The reaction Sn(NH2)3* + F* → Sn vacancy + SnF(NH2)3(g) at a top Sn atom (originally bonded to 6 F) on SnF4(001) (1.65 nm² cell) was studied in HSE06-D3(BJ)//r2SCAN+rVV10 (remark: not checked against measurements), where its desorption energy of the etch product equals 5.38 eV.

The reaction GaBr* + 2 F* → Ga vacancy + GaF2Br(g) at a top Ga atom (originally bonded to 6 F) on GaF3(01-12) at its sixfold site (2.01 nm² cell) was studied in RPBE//r2SCAN+rVV10 (remark: not checked against measurements), where its desorption energy of the etch product equals 1.72 eV.

Within ωB97M-V//r2SCAN+rVV10, the reaction Sn(NH3)2* + 4 F* → Sn vacancy + SnF4(NH3)2(g) at a top Sn atom (originally bonded to 5 O and 1 F) on fluorinated rutile SnO2(110) slab with 9.3 surface F per nm² (periodic surface cell, 1.29 nm² in area) (remark: not checked against measurements; a state may be metastable; sensitive to the slab's thickness) is found to have a desorption energy of the etch product of 4.08 eV.

The reaction La(N2H4)2* + 3 Cl* → La vacancy + LaCl3(N2H4)2(g) at a top La atom (originally bonded to 8 Cl) on LaCl3(10-10) facet (periodic surface cell, 1.96 nm² in area) was studied in ωB97M-V//r2SCAN+rVV10 (remark: not checked against measurements; a state may be metastable), where its desorption energy of the etch product equals 4.87 eV.

Within RPBE//r2SCAN+rVV10, the reaction Cu(CNCH3)* + 2 Cl* → Cu vacancy + CuCl2(CNCH3)(g) at a top Cu atom (originally bonded to 4 Cl) on CuCl2(001) (1.67 nm² cell) (remark: not checked against measurements; a lower magnetic state may exist; a structure isn't fully relaxed; another spin state is close in energy; includes a change of distant moments; its electronic state is in doubt) is found to have a desorption energy of the etch product of 0.78 eV.

The reaction Zr(CO)* + 4 F* → Zr vacancy + ZrF4(CO)(g) at a top Zr atom (originally bonded to 6 F; already out on the surface, 6.4 Å from its lattice site) on fluorinated m-ZrO2(-111), F areal density 18.0 × 10¹⁴ cm⁻² (on a reconstructed surface, cell area 1.33 nm²) was studied in HSE06-D3(BJ)//r2SCAN+rVV10 (remark: not checked against measurements; a state may be metastable; the surface has many rebuilt forms, and lower ones may exist; the surface is metastable, as it has a lower form), where its desorption energy of the etch product equals 2.67 eV.

The reaction Ca(NMe2)* + F* → Ca vacancy + CaF(NMe2)(g) at a top Ca atom (originally bonded to 7 F) on CaF2(111) facet (periodic surface cell, 1.52 nm² in area) was studied in rev-vdW-DF2//r2SCAN+rVV10 (remark: not checked against measurements), where its desorption energy of the etch product equals 5.35 eV.

Within rev-vdW-DF2//r2SCAN+rVV10, the reaction Cu(CO)2* + Cl* → Cu vacancy + CuCl(CO)2(g) at a top Cu atom (originally bonded to 3 Cl) on CuCl(110) facet (periodic surface cell, 1.60 nm² in area) (remark: not checked against measurements; a state may be metastable; the whole slab distorted, so it may not be the real surface) is found to have a desorption energy of the etch product of 1.45 eV.

The reaction NiI2* → Ni vacancy + NiI2(g) at a top Ni atom (originally bonded to 5 F) on NiF2(110) facet (periodic surface cell, 1.20 nm² in area) was studied in rev-vdW-DF2//r2SCAN+rVV10 (remark: not checked against measurements; its electronic state is in doubt), where its desorption energy of the etch product equals 2.67 eV.

Within RPBE//r2SCAN+rVV10, the reaction Cd(OCH3)2* → Cd vacancy + Cd(OCH3)2(g) at a top Cd atom (originally bonded to 7 F) on CdF2(111) facet (periodic surface cell, 1.50 nm² in area) (remark: not checked against measurements; a state may be metastable) is found to have a desorption energy of the etch product of 2.37 eV.

Within rev-vdW-DF2//r2SCAN+rVV10, the reaction Hf(OCH3)4* → Hf(OCH3)4(g) at the added Hf atom (originally bonded to 6 F) on HfF4(100) plus one HfF4 unit (periodic surface cell, 1.52 nm² in area) (remark: not checked against measurements) is found to have a desorption energy of the etch product of 2.39 eV.

The reaction Co(dmae)* + Cl* → Co vacancy + CoCl(dmae)(g) (dmae = 2-dimethylaminoethoxide) at a top Co atom (originally bonded to 5 Cl) on CoCl2(10-14) facet (periodic surface cell, 1.49 nm² in area) was studied in r2SCAN+rVV10 (remark: not checked against measurements; its electronic state is in doubt), where its desorption energy of the etch product equals 3.29 eV.

Within RPBE//r2SCAN+rVV10, the reaction In(PEt3)2* + 3 F* → In vacancy + InF3(PEt3)2(g) at a top In atom (originally bonded to 6 F) on InF3(01-12) (1.17 nm² cell) (remark: not checked against measurements; a state may be metastable; crowded by its periodic images) is found to have a desorption energy of the etch product of 1.54 eV.

Within RPBE//r2SCAN+rVV10, the reaction Al(tfac)2* + F* → Al vacancy + AlF(tfac)2(g) (tfac = trifluoroacetylacetonate) at a top Al atom (originally bonded to 5 F) on 5-fold site of α-AlF3(01-12) (periodic surface cell, 1.92 nm² in area) (remark: not checked against measurements; a state may be metastable) is found to have a desorption energy of the etch product of 0.54 eV.

Within HSE06-D3(BJ)//r2SCAN+rVV10, the reaction Sc(CF3COO)3* + 3 H* (on O) → Sc vacancy holding 3 H + Sc(CF3COO)3(g) at a top Sc atom (originally bonded to 5 O) on pristine bixbyite Sc2O3(111) surface (periodic surface cell, 1.67 nm² in area) (remark: not checked against measurements; a state may be metastable) is found to have a desorption energy of the etch product of 5.96 eV.

Within r2SCAN+rVV10, the reaction Sr(CO)2* + 2 F* → Sr vacancy + SrF2(CO)2(g) at a top Sr atom (originally bonded to 7 F) on SrF2(111) (1.29 nm² cell) (remark: not checked against measurements; a state may be metastable) is found to have a desorption energy of the etch product of 4.65 eV.